Simulation summary

one F atom replacing one O atom in a-InGaZnO₄ cooled at a rate of 3 K ps⁻¹ | HISS (remark: a learned potential made the glass; not checked against measurements; some sites trap no further electrons; some of its traps are shallow in r2SCAN, and may ionise in a larger cell) | standard deviation over sites of the transition level (+1/-1) 0.24 eV